Simulation summary

[r2SCAN ΔSCF on r2SCAN+rVV10 geometries] clean (001)-oriented monoclinic HfO2 surface, surface Hf atom (bonded to 6 O; 0.8 Å below the adsorbate-free surface's top heavy atom) beside intact adsorbed SiMe3Cl, coverage 0.95 per nm² (remark: its lab check passed, but had no case like this; the surface is metastable, as it has a lower form; at best metastable, as a reacted form is lower; a bond of the surface opens; less sure for a transition metal in a compound): core-level Hf 4f7/2 binding-energy shift (relative to the substrate's own line) = -0.21 eV, initial-state part of the Hf 4f7/2 shift (relative to the substrate's own line) = -0.34 eV, final-state (screening) part of the Hf 4f7/2 shift (relative to the substrate's own line) = 0.13 eV